1. RhZn2Ga [P63/mmc, No. 194], (0001) surface plane, film thickness 11.9 Å: HSE12s (remark: doubtful) vacuum work function 4.13 eV
2. BaAgZn2 [R3m, No. 160], (11-20) surface plane, film thickness 6.7 Å: HISS (remark: doubtful: it includes the strain energy of another functional's geometry) E_surf 0.62 J/m2